formula  symmetry  case  functional  volume [Å³ per atom]
ordered In₀.₅Al₀.₅Sb  I4̄2d, #122  +3% biaxial strain in the (001) plane  PET-MAD-S 1.6+D3(BJ) (machine-learned potential)  32
Ba₃HfTi₂O₉  Amm2, #38  -  SevenNet-l3i5 (machine-learned potential)  14